1. In-Zn-O in the amorphous phase (In:Zn at. ratio 1:2), Zn atom (neighbours O at 1.96, 1.99, 2.03, 2.11 and 2.20 Å; H at 2.16 Å; nearest metal In at 2.94 Å; 2.16 Å from the defect) at interstitial H (charge 0; as H on metal; nearest metals Zn at 2.2 Å, In at 2.5 Å, In at 2.6 Å, In at 2.9 Å and Zn at 3.0 Å): HSE06 on r2SCAN geometries (remark: a learned potential made the glass; the structure isn't a minimum in HSE06; the isotropic part lacks core polarization; this form is never the stable one in HSE06) A_iso(⁶⁷Zn) -22.4 MHz, smallest-magnitude ⁶⁷Zn A-tensor principal component -18.4 MHz, principal ⁶⁷Zn HFCC (middle in magnitude) -23.5 MHz, largest-magnitude principal value of the ⁶⁷Zn hyperfine tensor -25.4 MHz
2. Ga-Zn-O in the amorphous phase (Ga:Zn at. ratio 2:1), metal with the most spin at interstitial H (charge 0; with a neutral H atom or a hole on O): r2SCAN (remark: a learned potential made the glass; the isotropic part lacks core polarization; such forms are almost never the stable ones; some sites aren't minima in HSE06) isotropic ⁶⁷Zn hyperfine coupling (mean over 4 sites where that is Zn) -58.0 MHz, isotropic ⁶⁷Zn hyperfine coupling (lowest of 4 sites where that is Zn) -82.0 MHz, isotropic ⁶⁷Zn hyperfine coupling (highest of 4 sites where that is Zn) -44.0 MHz, scatter (1σ) of the isotropic ⁶⁷Zn hyperfine coupling (over 4 sites where that is Zn) 18 MHz
3. amorphous mixed oxide of indium, gallium and zinc in the atomic proportions 2:1:3, Zn atom (neighbours O at 1.91, 1.97, 1.97 and 2.07 Å; nearest metal Zn at 2.78 Å; 2.85 Å from the defect) at interstitial H (charge 0; as H on metal; nearest metals Zn at 1.7 Å, In at 2.0 Å, Zn at 2.8 Å, Zn at 2.9 Å and Zn at 3.0 Å): HSE06 on r2SCAN geometries (remark: a learned potential made the glass; the structure isn't a minimum in HSE06; the isotropic part lacks core polarization; this form is never the stable one in HSE06) A_iso(⁶⁷Zn) -5.6 MHz, smallest-magnitude ⁶⁷Zn A-tensor principal component -5.4 MHz, principal ⁶⁷Zn HFCC (middle in magnitude) -5.4 MHz, largest-magnitude principal value of the ⁶⁷Zn hyperfine tensor -5.9 MHz
4. In-Zn-O in the amorphous phase (In:Zn at. ratio 1:5), Zn atom (neighbours O at 1.91, 1.96, 2.01 and 2.02 Å; nearest metal In at 2.86 Å; 4.79 Å from the defect) at an O vacancy (charge +1; the missing O was bonded to 4 Zn; nearest metals Zn at 1.8 Å, Zn at 2.1 Å, Zn at 2.3 Å, Zn at 2.6 Å and Zn at 3.6 Å): LAK on r2SCAN geometries (remark: not checked against measurements; a learned potential made the glass; it may ionize in a larger cell; the isotropic part lacks core polarization; this form is never the stable one in HSE06) A_iso(⁶⁷Zn) 15.0 MHz, smallest-magnitude ⁶⁷Zn A-tensor principal component 13.9 MHz, principal ⁶⁷Zn HFCC (middle in magnitude) 14.3 MHz, largest-magnitude principal value of the ⁶⁷Zn hyperfine tensor 16.7 MHz
5. amorphous mixed oxide of indium, gallium and zinc in the atomic proportions 3:1:2, Zn atom (neighbours O at 1.87, 1.91, 2.07 and 2.23 Å; H at 1.96 Å; nearest metal Zn at 2.88 Å; 1.96 Å from the defect) at an O vacancy holding two H (charge +1; as two H on metals; the missing O was bonded to 2 In, 1 Ga and 1 Zn; nearest metals In at 2.1 Å, In at 2.1 Å, Ga at 2.3 Å, Zn at 2.8 Å and Ga at 3.3 Å): LAK on r2SCAN geometries (remark: a learned potential made the glass; the isotropic part lacks core polarization; this form is never the stable one in HSE06) A_iso(⁶⁷Zn) -42.8 MHz, smallest-magnitude ⁶⁷Zn A-tensor principal component -35.3 MHz, principal ⁶⁷Zn HFCC (middle in magnitude) -37.9 MHz, largest-magnitude principal value of the ⁶⁷Zn hyperfine tensor -55.4 MHz
6. amorphous InGaZnO4 cooled from the melt at 270 K/ps, Zn atom (neighbours O at 1.89, 2.06, 2.17 and 2.19 Å; nearest metal Zn at 2.96 Å; 4.45 Å from the defect) at an O vacancy (charge +1; the missing O was bonded to 3 In and 1 Ga; nearest metals In at 1.5 Å, In at 2.1 Å, In at 2.4 Å, Ga at 2.8 Å and In at 3.6 Å): LAK on r2SCAN geometries (remark: not checked against measurements; a learned potential made the glass; the isotropic part lacks core polarization; this form is never the stable one in HSE06) A_iso(⁶⁷Zn) 17.2 MHz, smallest-magnitude ⁶⁷Zn A-tensor principal component 16.4 MHz, principal ⁶⁷Zn HFCC (middle in magnitude) 16.9 MHz, largest-magnitude principal value of the ⁶⁷Zn hyperfine tensor 18.2 MHz
7. amorphous In-Ga-Zn oxide (In:Ga:Zn = 4:2:3), Zn atom (neighbours O at 1.97, 1.98, 2.13 and 2.27 Å; nearest metal In at 3.04 Å; 2.03 Å from the defect) at an O vacancy (charge +1; the missing O was bonded to 3 In and 1 Zn; nearest metals Zn at 2.0 Å, In at 2.1 Å, In at 2.5 Å, In at 3.0 Å and Zn at 3.6 Å): HSE06 on r2SCAN geometries (remark: not checked against measurements; a learned potential made the glass; it may ionize in a larger cell; the isotropic part lacks core polarization; this form is never the stable one in HSE06) A_iso(⁶⁷Zn) 111 MHz, smallest-magnitude ⁶⁷Zn A-tensor principal component 107 MHz, principal ⁶⁷Zn HFCC (middle in magnitude) 108 MHz, largest-magnitude principal value of the ⁶⁷Zn hyperfine tensor 116 MHz
8. amorphous In-Ga-Zn oxide (In:Ga:Zn = 1:1:4), Zn atom (neighbours O at 1.90, 1.93 and 2.01 Å; nearest metal Zn at 2.75 Å; 1.76 Å from the defect) at an O vacancy (charge +1; the missing O was bonded to 1 In and 2 Zn; nearest metals Zn at 1.8 Å, In at 1.9 Å, Zn at 1.9 Å, Zn at 2.9 Å and In at 3.0 Å): HSE06 on r2SCAN geometries (remark: not checked against measurements; a learned potential made the glass; the isotropic part lacks core polarization; this form is never the stable one in HSE06) A_iso(⁶⁷Zn) 91.0 MHz, smallest-magnitude ⁶⁷Zn A-tensor principal component 82.0 MHz, principal ⁶⁷Zn HFCC (middle in magnitude) 83.0 MHz, largest-magnitude principal value of the ⁶⁷Zn hyperfine tensor 108 MHz
9. amorphous In-Ga-Zn oxide (In:Ga:Zn = 1:4:1), Zn atom (neighbours O at 1.89, 1.89, 2.15 and 2.32 Å; nearest metal Ga at 2.79 Å; 4.29 Å from the defect) at an O vacancy (charge +1; the missing O was bonded to 1 In and 2 Ga; nearest metals Ga at 1.7 Å, Ga at 2.2 Å, In at 2.5 Å, Ga at 3.1 Å and Ga at 3.4 Å): HSE06 on r2SCAN geometries (remark: not checked against measurements; a learned potential made the glass; the isotropic part lacks core polarization; this form is never the stable one in HSE06) A_iso(⁶⁷Zn) 14.7 MHz, smallest-magnitude ⁶⁷Zn A-tensor principal component 14.1 MHz, principal ⁶⁷Zn HFCC (middle in magnitude) 14.6 MHz, largest-magnitude principal value of the ⁶⁷Zn hyperfine tensor 15.3 MHz
10. amorphous Ga-Zn oxide (Ga:Zn = 1:2), Zn atom (neighbours O at 1.94, 2.01, 2.03 and 2.08 Å; H at 1.73 Å; nearest metal Ga at 2.72 Å; 1.73 Å from the defect) at interstitial H (charge 0; as H on metal; nearest metals Zn at 1.7 Å, Zn at 1.9 Å, Zn at 2.9 Å, Zn at 3.0 Å and Ga at 3.1 Å): LAK on r2SCAN geometries (remark: a learned potential made the glass; the isotropic part lacks core polarization; this form is never the stable one in HSE06) A_iso(⁶⁷Zn) -51.3 MHz, smallest-magnitude ⁶⁷Zn A-tensor principal component -38.9 MHz, principal ⁶⁷Zn HFCC (middle in magnitude) -42.2 MHz, largest-magnitude principal value of the ⁶⁷Zn hyperfine tensor -72.8 MHz
11. amorphous In-Ga-Zn oxide (In:Ga:Zn = 5:1:6), Zn atom (neighbours O at 1.94, 1.95 and 2.06 Å; nearest metal Zn at 2.85 Å; 1.8 Å from the defect) at an O vacancy (charge +1; the missing O was bonded to 1 In, 1 Ga and 2 Zn; nearest metals Ga at 1.7 Å, Zn at 1.8 Å, Zn at 2.0 Å, In at 2.6 Å and Zn at 3.3 Å): r2SCAN (remark: not checked against measurements; a learned potential made the glass; the isotropic part lacks core polarization; this form is never the stable one in HSE06) A_iso(⁶⁷Zn) 111 MHz, smallest-magnitude ⁶⁷Zn A-tensor principal component 102 MHz, principal ⁶⁷Zn HFCC (middle in magnitude) 105 MHz, largest-magnitude principal value of the ⁶⁷Zn hyperfine tensor 126 MHz
12. In-Zn-O in the amorphous phase (In:Zn at. ratio 1:3), Zn atom (neighbours O at 1.96, 1.96, 2.04 and 2.10 Å; H at 1.73 Å; nearest metal Zn at 2.85 Å; 1.73 Å from the defect) at interstitial H (charge 0; as H on metal; nearest metals Zn at 1.7 Å, Zn at 2.1 Å, Zn at 2.8 Å, Zn at 3.0 Å and Zn at 3.1 Å): LAK on r2SCAN geometries (remark: a learned potential made the glass; the structure isn't a minimum in HSE06; the isotropic part lacks core polarization; this form is never the stable one in HSE06) A_iso(⁶⁷Zn) -41.9 MHz, smallest-magnitude ⁶⁷Zn A-tensor principal component -16.4 MHz, principal ⁶⁷Zn HFCC (middle in magnitude) -47.7 MHz, largest-magnitude principal value of the ⁶⁷Zn hyperfine tensor -61.4 MHz
13. amorphous mixed oxide of indium, gallium and zinc in the atomic proportions 1:3:6, Zn atom (neighbours O at 1.97, 2.00, 2.03 and 2.08 Å; nearest metal Ga at 3.02 Å; 4.73 Å from the defect) at an O vacancy (charge +1; the missing O was bonded to 1 Ga and 3 Zn; nearest metals Zn at 1.7 Å, Zn at 1.9 Å, Zn at 2.2 Å, Zn at 2.9 Å and Ga at 2.9 Å): LAK on r2SCAN geometries (remark: not checked against measurements; a learned potential made the glass; the isotropic part lacks core polarization; this form is never the stable one in HSE06) A_iso(⁶⁷Zn) 9.3 MHz, smallest-magnitude ⁶⁷Zn A-tensor principal component 8.9 MHz, principal ⁶⁷Zn HFCC (middle in magnitude) 9.0 MHz, largest-magnitude principal value of the ⁶⁷Zn hyperfine tensor 9.8 MHz
14. amorphous mixed oxide of indium, gallium and zinc in the atomic proportions 1:3:2, Zn atom (neighbours O at 1.94, 1.97, 2.01 and 2.02 Å; nearest metal Ga at 3.17 Å; 5.7 Å from the defect) at an O vacancy holding one H (charge 0; as H on metal; the missing O was bonded to 1 In, 1 Ga and 2 Zn; nearest metals Ga at 1.6 Å, Zn at 1.9 Å, In at 2.6 Å, Zn at 2.6 Å and Zn at 3.6 Å): r2SCAN (remark: not checked against measurements; a learned potential made the glass; it may ionize in a larger cell; the isotropic part lacks core polarization; this form is never the stable one in HSE06) A_iso(⁶⁷Zn) 16.0 MHz, smallest-magnitude ⁶⁷Zn A-tensor principal component 15.1 MHz, principal ⁶⁷Zn HFCC (middle in magnitude) 15.4 MHz, largest-magnitude principal value of the ⁶⁷Zn hyperfine tensor 17.4 MHz
15. amorphous mixed oxide of indium, gallium and zinc in the atomic proportions 1:2:1, Zn atom (neighbours O at 1.91, 1.92 and 2.09 Å; nearest metal Zn at 2.92 Å; 1.76 Å from the defect) at an O vacancy (charge +1; the missing O was bonded to 1 Ga and 3 Zn; nearest metals Zn at 1.8 Å, Zn at 1.8 Å, Zn at 2.1 Å, Ga at 2.7 Å and In at 3.5 Å): HSE06 on r2SCAN geometries (remark: not checked against measurements; a learned potential made the glass; it may ionize in a larger cell; the isotropic part lacks core polarization; this form is never the stable one in HSE06) A_iso(⁶⁷Zn) 219 MHz, smallest-magnitude ⁶⁷Zn A-tensor principal component 210 MHz, principal ⁶⁷Zn HFCC (middle in magnitude) 212 MHz, largest-magnitude principal value of the ⁶⁷Zn hyperfine tensor 235 MHz
16. amorphous mixed oxide of indium, gallium and zinc in the atomic proportions 1:1:2, Zn atom (neighbours O at 1.94, 1.95 and 1.99 Å; nearest metal Zn at 2.85 Å; 1.87 Å from the defect) at an O vacancy (charge +1; the missing O was bonded to 1 In, 1 Ga and 2 Zn; nearest metals Zn at 1.9 Å, Zn at 1.9 Å, In at 2.2 Å, Ga at 2.9 Å and Ga at 3.6 Å): LAK on r2SCAN geometries (remark: not checked against measurements; a learned potential made the glass; it may ionize in a larger cell; the isotropic part lacks core polarization; this form is never the stable one in HSE06) A_iso(⁶⁷Zn) 169 MHz, smallest-magnitude ⁶⁷Zn A-tensor principal component 160 MHz, principal ⁶⁷Zn HFCC (middle in magnitude) 161 MHz, largest-magnitude principal value of the ⁶⁷Zn hyperfine tensor 187 MHz
17. In-Zn-O in the amorphous phase (In:Zn at. ratio 1:1), Zn atom (neighbours O at 1.92, 1.97, 2.00 and 2.18 Å; H at 1.72 Å; nearest metal Zn at 2.95 Å; 1.72 Å from the defect) at interstitial H (charge 0; as H on metal; nearest metals Zn at 1.7 Å, Zn at 1.8 Å, In at 2.4 Å, Zn at 3.2 Å and In at 3.3 Å): r2SCAN (remark: a learned potential made the glass; the structure isn't a minimum in HSE06; the isotropic part lacks core polarization; this form is never the stable one in HSE06) A_iso(⁶⁷Zn) -38.5 MHz, smallest-magnitude ⁶⁷Zn A-tensor principal component -27.6 MHz, principal ⁶⁷Zn HFCC (middle in magnitude) -32.3 MHz, largest-magnitude principal value of the ⁶⁷Zn hyperfine tensor -55.7 MHz
18. Ga-Zn-O in the amorphous phase (Ga:Zn at. ratio 1:1), Zn atom (neighbours O at 1.96, 1.96 and 1.99 Å; nearest metal Zn at 2.95 Å; 1.91 Å from the defect) with the most spin in its sphere at an O vacancy (charge +1; the missing O was bonded to 2 Ga and 1 Zn; nearest metals Zn at 1.9 Å, Ga at 2.1 Å, Ga at 2.3 Å, Ga at 3.2 Å and Zn at 3.2 Å): HSE06 on r2SCAN geometries (remark: not checked against measurements; a learned potential made the glass; it may ionize in a larger cell; the isotropic part lacks core polarization; this form is never the stable one in HSE06) A_iso(⁶⁷Zn) 440 MHz, smallest-magnitude ⁶⁷Zn A-tensor principal component 430 MHz, principal ⁶⁷Zn HFCC (middle in magnitude) 431 MHz, largest-magnitude principal value of the ⁶⁷Zn hyperfine tensor 459 MHz
19. Ga-Zn-O in the amorphous phase (Ga:Zn at. ratio 1:5), Zn atom (neighbours O at 1.89, 1.97 and 2.01 Å; nearest metal Zn at 2.58 Å; 2.1 Å from the defect) at an O vacancy (charge +1; the missing O was bonded to 4 Zn; nearest metals Zn at 1.6 Å, Zn at 2.1 Å, Zn at 2.7 Å, Zn at 2.7 Å and Ga at 3.2 Å): HSE06 on r2SCAN geometries (remark: not checked against measurements; a learned potential made the glass; the isotropic part lacks core polarization; this form is never the stable one in HSE06) A_iso(⁶⁷Zn) 258 MHz, smallest-magnitude ⁶⁷Zn A-tensor principal component 245 MHz, principal ⁶⁷Zn HFCC (middle in magnitude) 246 MHz, largest-magnitude principal value of the ⁶⁷Zn hyperfine tensor 282 MHz
20. amorphous In-Ga-Zn oxide (In:Ga:Zn = 3:2:1), Zn atom (neighbours O at 1.94, 2.04, 2.10 and 2.10 Å; nearest metal Ga at 2.81 Å; 3.31 Å from the defect) at an O vacancy holding one H (charge 0; as H on metal; the missing O was bonded to 2 In and 1 Ga; nearest metals Ga at 1.9 Å, In at 2.0 Å, In at 2.3 Å, Ga at 3.3 Å and Zn at 3.4 Å): HSE06 on r2SCAN geometries (remark: not checked against measurements; a learned potential made the glass; it may ionize in a larger cell; the isotropic part lacks core polarization; this form is never the stable one in HSE06) A_iso(⁶⁷Zn) 59.3 MHz, smallest-magnitude ⁶⁷Zn A-tensor principal component 53.4 MHz, principal ⁶⁷Zn HFCC (middle in magnitude) 54.7 MHz, largest-magnitude principal value of the ⁶⁷Zn hyperfine tensor 70.0 MHz
21. amorphous Ga-Zn oxide (Ga:Zn = 5:1), Zn atom (neighbours O at 1.91, 2.00 and 2.08 Å; nearest metal Ga at 2.77 Å; 3.38 Å from the defect) at an O vacancy holding one H (charge 0; as H on metal; the missing O was bonded to 3 Ga; nearest metals Ga at 1.8 Å, Ga at 1.9 Å, Ga at 2.8 Å, Ga at 2.9 Å and Zn at 3.4 Å): r2SCAN (remark: not checked against measurements; a learned potential made the glass; the structure isn't a minimum in HSE06; the isotropic part lacks core polarization; this form is never the stable one in HSE06) A_iso(⁶⁷Zn) 275 MHz, smallest-magnitude ⁶⁷Zn A-tensor principal component 264 MHz, principal ⁶⁷Zn HFCC (middle in magnitude) 266 MHz, largest-magnitude principal value of the ⁶⁷Zn hyperfine tensor 293 MHz
22. In-Zn-O in the amorphous phase (In:Zn at. ratio 2:1), Zn atom (neighbours O at 1.97, 1.97, 1.98, 2.17 and 2.27 Å; nearest metal Zn at 2.99 Å; 2.39 Å from the defect) at interstitial H (charge 0; as H on metal; nearest metals Zn at 1.7 Å, Zn at 2.4 Å, In at 2.8 Å, In at 3.1 Å and Zn at 3.2 Å): HSE06 on r2SCAN geometries (remark: a learned potential made the glass; the structure isn't a minimum in HSE06; the isotropic part lacks core polarization; this form is never the stable one in HSE06) A_iso(⁶⁷Zn) -13.0 MHz, smallest-magnitude ⁶⁷Zn A-tensor principal component -12.2 MHz, principal ⁶⁷Zn HFCC (middle in magnitude) -13.2 MHz, largest-magnitude principal value of the ⁶⁷Zn hyperfine tensor -13.6 MHz
23. amorphous In-Ga-Zn oxide (In:Ga:Zn = 2:1:2), Zn atom (neighbours O at 1.93, 1.94 and 2.12 Å; nearest metal In at 2.98 Å; 1.89 Å from the defect) at an O vacancy (charge +1; the missing O was bonded to 2 In, 1 Ga and 1 Zn; nearest metals Ga at 1.8 Å, Zn at 1.9 Å, In at 2.7 Å, In at 2.8 Å and Zn at 3.3 Å): HSE06 on r2SCAN geometries (remark: not checked against measurements; a learned potential made the glass; the isotropic part lacks core polarization; this form is never the stable one in HSE06) A_iso(⁶⁷Zn) 217 MHz, smallest-magnitude ⁶⁷Zn A-tensor principal component 209 MHz, principal ⁶⁷Zn HFCC (middle in magnitude) 210 MHz, largest-magnitude principal value of the ⁶⁷Zn hyperfine tensor 233 MHz